| Compound | Symmetry | Case | Method | Work function [eV] |
|---|---|---|---|---|
| (11-20) trigonal RhCoCu2Al6 surface | P3m1 | 6.1 Å film | vdW-DF | 4.42 |
| Au4InSn2 | Pbam | (010) surface, 5.2 Å film | DFT-r2SCAN | 4.25 |
| (100) tetragonal CaCoPdGe2 surface | I-4m2 | 4.1 Å film | DFT-PBEsol | 4.11 |
| Ag3Te | P63/mmc | (11-20) surface, 9.2 Å film | DFT-PBEsol | 4.56 |